First-principles data

According to r2SCAN meta-GGA, the Mössbauer hyperfine parameters of 197Au in La2CuAu [Amm2, No. 38] has an Au quadrupole splitting of 2.62 mm/s, a principal EFG component V_zz at the Au site of 24.7 ×10²¹ V/m² and a η of the EFG at Au of 0.00. According to r2SCAN meta-GGA, Ra2BiF8 [Imm2, No. 44] has an average electron effective mass of 21.00 m_0. According to r2SCAN+SOC, free carriers (electrons) in ordered Mg0.2Zn0.8O [P3m1, No. 156] has a maximum PF/τ at 300 K of 1.9 ×10¹⁰ W/(m K² s), a maximum PF/τ at 600 K of 4.0 ×10¹⁰ W/(m K² s) and a maximum PF/τ at 900 K of 6.1 ×10¹⁰ W/(m K² s). At the BEEF-vdW level, LiYF4 [I4_1/a, No. 88] shows an isotropic modulus of rigidity of 34.1 GPa, an aggregate Young's modulus of 89.1 GPa, a ν_iso of 0.306, a C11 of 118 GPa, a C12 of 48.0 GPa and a C13 of 53.7 GPa. In experiments on it, the shear modulus is 32 GPa, the Young's modulus is 76 GPa (laser rod material), the Poisson's ratio is 0.32, the C11 is 121 GPa (tetragonal, single crystal, 298 K), the C12 is 60.9 GPa (single crystal) and the C13 is 52.6 GPa (single crystal). At the r2SCAN+rVV10 with HSE06 band edges level, Pnma SnS(100) on F-43m ScPdSb(110) (remark: this method missed its lab check) shows a conduction band offset (film relative to the substrate) of -0.21 eV. At the r2SCAN+rVV10 with HSE06 band edges level, a Fd-3m C(110)/C2/m BiSe2(100) junction shows a valence band offset (film relative to the substrate) of -1.39 eV and a conduction band offset (film relative to the substrate) of 3.22 eV. According to G0W0@HSE06, skutterudite RhSb3 (HSE06-optimized structure) has a calculated minimum direct band gap of 0.13 eV. At the r2SCAN meta-GGA level, MoRhPt [Imm2, No. 44] shows a principal EFG component V_zz at the Pt site of 6.05 ×10²¹ V/m² and a η of the EFG at Pt of 0.55. At the r2SCAN+SOC level, free carriers (electrons) in Ta3S2 [Aem2, No. 39] (remark: The undoped crystal's own electrons and holes change the coefficient by 10 μV/K or more up to 10²⁰ per cm³ at 300 K, up to 10²⁰ at 600 K and up to 10²¹ at 900 K, and the second set's often at heavier doping and lower temperature too. Those values, of which some even have their sign reversed, hang on the overlap, and on giving electrons and holes the same relaxation time. r2SCAN can close a real gap) shows an absolute Seebeck coefficient S(T = 900 K) at doping level N = 1e+20 cm⁻³ of -3 μV/K. At the r2SCAN meta-GGA level, YPtZnGe2 [I-4m2, No. 119] shows a principal EFG component V_zz at the Pt site of -6.49 ×10²¹ V/m² and a η of the EFG at Pt of 0.00. At the r2SCAN meta-GGA level, neutral V_Si in SiC [P6_3mc, No. 186] (2b site (1/3, 2/3, 0.88), Si-rich conditions) shows a defect formation energy of 7.55 eV. According to r2SCAN meta-GGA, Sc5Ni2Pt [I4/mcm, No. 140] has a principal EFG component V_zz at the Pt site of -7.10 ×10²¹ V/m² and a η of the EFG at Pt of 0.00.